DFT results

Crystal & Symmetry & System & Functional & Remark & Result & experimental value \\
\hline
BeHg$_3$S$_4$ & No. 121 & -0.5% (001) biaxial strain & evGW0@r2SCAN & - & calculated band gap 1.38 eV & - \\
SrPb$_2$SnTe$_4$ & No. 10 & - & r²SCAN & - & density 6.681 g/cm³; mean distance to the nearest neighbour 3.257 Å; lattice constant a 8.015 Å; lattice constant b 4.627 Å; lattice constant c 8.039 Å; β of the conventional cell 109.4 ° & - \\
Y$_2$PdAg & No. 123 & - & GGA-PBEsol & doubtful & density of states within about 0.2 eV of the Fermi level 0.701 states/eV per atom & - \\
AlN & - & applied [0001]–[1-100] shear of +0.75% & PET-OMat-S+D3(BJ) (machine-learned potential) & - & mean lattice thermal conductivity at 300 K 312.4 W/(m K); lattice thermal conductivity across the c axis at 300 K 318.6 W/(m K); lattice thermal conductivity along the c axis at 300 K 300.1 W/(m K); mean lattice thermal conductivity at 300 K with a single isotope of each element 312.8 W/(m K) & unstrained AlN (2H, P63mc): thermal conductivity = 2.85 W/(cm K), or 285 W/(m K); unstrained AlN (P63mc): thermal conductivity = 260 W/(m K) (ceramic, >99.8% purity); unstrained AlN (wurtzite, P63mc): thermal conductivity = 285 W/(m K) (300 K, highest measured value) \\
Mg$_6$Ti$_2$NbPb$_3$ & No. 12 & - & OFR2 & - & density of states within about 0.4 eV of the Fermi level 0.645 states/eV per atom; energy of mixing from Mg2TiPb and Mg2NbPb in the P4/mmm structure -0.746 meV/atom & - \\
YAuCuSi$_2$ & No. 119 & - & MS2 & - & energy of formation -0.54 eV/atom & - \\
CsIn$_4$Cl$_5$ & No. 87 & - & WC & - & calculated band gap 2.10 eV & - \\
NbW$_4$Mo & No. 12 & uniaxial [010] strain of +3% & HSE & - & calculated band gap 0.00 eV & - \\
Rb4KH5 & R-3m & - & PET-OMat-S (machine-learned potential) & - & bulk modulus 11 GPa & - \\
Ta$_2$W$_3$V$_4$ & No. 164 & - & AM05 & - & energy of formation -0.03 eV/atom & - \\
MoN$_2$ & No. 194 & uniaxial [11-20] strain of +2.4% & r²SCAN & - & energy relative to the unstrained cell 7.136 meV/atom; uniaxial stress, positive in tension 10.08 GPa & - \\
RuCo$_2$NiSi$_8$ & No. 123 & - & PET-OMat-S (machine-learned potential) & - & elastic constant C44 70.58 GPa; Poisson's ratio (Hill average) 0.346; longitudinal speed of sound in a polycrystal 6.801 km/s; transverse speed of sound in a polycrystal 3.300 km/s; elastic Debye temperature 462.3 K & - \\